Calculated properties

Task: estimate the HSE06-D3(BJ)//r²SCAN+rVV10 result for the reaction aniline → NHPh* + H* (by N-H scission, opening one of the surface's Si-Si bonds) on Si(110) surface with each topmost Si atom capped by one hydrogen atom (cell footprint 1.25 nm²) (remark: r2SCAN+rVV10 missed its lab check on barriers).
Answer: activation barrier (from the adsorbed state) 1.59 eV and transition-state energy (relative to the separated reactants) 1.01 eV

Q: What does HSE06-D3(BJ)//r²SCAN+rVV10 give for the reaction CH3* + H* → CH4(g) (recombinative desorption) at neighbouring atoms of two dimers in one row (Ge-CH3 and Ge-H) on otherwise clean Si(001)-(2×1) surface (cell cross-section 2.36 nm² parallel to the surface) (remark: r2SCAN+rVV10 missed its lab check on barriers; the reference surface relaxed to a lower form)?
A: The activation barrier is 2.39 eV and the reverse barrier (from the adsorbed products) is 1.81 eV.

Q: What does RPBE//r²SCAN+rVV10 give for the etch step (*O)3SiF + H2(g) → (*O)2SiHF + *OH (H2 breaking the Si-O back bond) on (101) surface of α-cristobalite SiO₂ with a single-silanol density of 4.9 nm⁻² (computational cell spanning 1.63 nm² in the surface plane) (remark: r2SCAN+rVV10 missed its lab check on barriers)?
A: The activation barrier (from the adsorbed state) is 2.56 eV, the transition-state energy (relative to the separated reactants) is 2.58 eV and the reverse barrier is 0.87 eV.

Task: estimate the optB88-vdW//r²SCAN+rVV10 result for the reaction HfCp2Cl2 → Hf(C5H5)2Cl* + Cl* (HfCp2Cl2 = dichlorobis(cyclopentadienyl)hafnium) on amorphous HfO₂ with 6.7 OH/nm² (cell footprint 1.19 nm²) (remark: r2SCAN+rVV10 missed its lab check on barriers; a lower path may exist; one patch of a glass that a learned potential made).
Answer: activation barrier (from the adsorbed state) 0.70 eV and transition-state energy (relative to the separated reactants) -0.80 eV

Q: What does r²SCAN+rVV10 give for the ligand transfer O* + CCl4 → O-CCl3* + Cl*, which hands Cl to a top Ti atom (originally bonded to 5 O) on adsorbate-free rutile-type TiO₂(110) (simulation cell with a 1.15 nm² cross-section parallel to the surface) (remark: not checked against measurements; sensitive to the slab's thickness; the saddle may be that of another motion)?
A: The activation barrier (from the adsorbed state) is 1.15 eV, the transition-state energy (relative to the separated reactants) is 0.42 eV and the overall barrier (largest rise from any state to a later one) is 1.15 eV.

Task: estimate the RPBE//r²SCAN+rVV10 result for the reaction C2H5* → H* + C2H4(g) (β-hydride elimination; the group's β H atom goes to the C atom that bore the alkyl) at two neighbouring atoms of a step's edge (C-C2H5 and C-H) on otherwise hydrogen-covered (0001) face of 4H-SiC with bilayer steps (cell cross-section 2.62 nm² parallel to the surface) (remark: not checked against measurements; a lower path may exist).
Answer: activation barrier 3.23 eV and reverse barrier (from the adsorbed products) 3.34 eV

Task: estimate the ωB97M-V//r²SCAN+rVV10 result for the reaction C4H11OSi* + H* → C4H12OSi at a full inhibitor layer of butylsilane (bound by SiH3(nBu) + H* → SiC4H11* + H2; 2.7 per nm²) on amorphous Al₂O₃ with 7.2 OH/nm² (cell footprint 1.11 nm²) (remark: r2SCAN+rVV10 missed its lab check on layers' densities and losses; one patch of a glass that a learned potential made; the reference surface relaxed to a lower form; the slab has a lower form).
Answer: activation barrier 0.56 eV, reaction energy (to the adsorbed products) 0.33 eV, reaction energy (to the separated products) 1.81 eV and desorption energy of the gaseous product 1.49 eV

Task: estimate the rev-vdW-DF2//r²SCAN+rVV10 result for the reaction N-TiCl3* + NH3 → N-TiCl2(NH2)* + HCl (co-reactant's ligand exchange; following N-H* + TiCl4 → N-TiCl3* + HCl; the grafted Ti is bonded to one N and two NH of the surface) on TiN(111), with a full layer of NH in the places of the next N (cell cross-section 0.93 nm² parallel to the surface) (remark: r2SCAN+rVV10 missed its lab check on barriers; a lower path may exist).
Answer: activation barrier (from the adsorbed state) 1.54 eV, transition-state energy (relative to the separated reactants) 0.91 eV, reverse barrier (from the adsorbed products) 0.08 eV and overall barrier (largest rise from any state to a later one, desorption included) 1.68 eV

Task: estimate the rev-vdW-DF2//r²SCAN+rVV10 result for the reaction Hf(OiPr)4 → Hf(OiPr)3* + OiPr* (Hf(OiPr)4 = tetraisopropoxohafnium) on amorphous MoO₃, OH coverage 4.1 nm⁻² (native MoOx model) (cell footprint 1.46 nm²) (remark: r2SCAN+rVV10 missed its lab check on barriers; from a constrained structure, not a true saddle; includes a rearrangement of the surface; one patch of a glass that a learned potential made).
Answer: activation barrier (from the adsorbed state) 0.31 eV

Q: What does RPBE//r²SCAN+rVV10 give for the reaction C5H14NSi* + H2 → SiMe3(NMe2) + H* at a full inhibitor layer of (dimethylamino)trimethylsilane (bound by SiMe3(NMe2) → SiC5H14N* + ½ H2; 2.0 per nm²) on clean Mo(110) surface (cell footprint 1.54 nm²) (remark: r2SCAN+rVV10 missed its lab check on layers' densities and losses)?
A: The activation barrier (from the adsorbed state) is 0.12 eV, the transition-state energy (relative to the separated reactants) is 0.34 eV, the largest barrier from a minimum on the path itself is 1.08 eV, the reaction energy (from the separated reactants to the adsorbed products) is -0.53 eV, the reaction energy (from the separated reactants to the separated products) is -1.33 eV and the desorption energy of the gaseous product is -0.80 eV.

Task: estimate the HSE06-D3(BJ)//r²SCAN+rVV10 result for the reaction [C2H3O2]* + Mo(C6H6)2 → [C2H3O2]Mo(C6H6)* + C6H6 at a full inhibitor layer of acetic acid (bound by AcOH + NH2* → C2H3O2* + NH3; 4.3 per nm²) on a-Si₃N₄ with an areal density of 4.3 per nm² for NH₂ and 4.3 per nm² for NH (cell footprint 1.16 nm²) (remark: not checked against measurements; from a constrained structure, not a true saddle; its edge-sharing tetrahedra may be unusually reactive; one patch of a glass that a learned potential made; the slab has a lower form; the true top may be higher).
Answer: activation barrier (from the adsorbed state) 0.85 eV

Q: What does RPBE//r²SCAN+rVV10 give for the etch step *RhCl + *Cl → RhCl2(g) (the Rh is an adatom, and takes Cl from the terrace) on Rh(111) with 6.0 Cl/nm² on the terrace (simulation cell with a 0.99 nm² cross-section parallel to the surface) (remark: not checked against measurements; another form of the site takes a further ligand with no barrier; its electronic state is in doubt; other bonds change too; r2SCAN+rVV10's magnetism here may be an artefact)?
A: The activation barrier (from the start of the path) is 0.58 eV and the reverse barrier (from the adsorbed products) is 0.05 eV.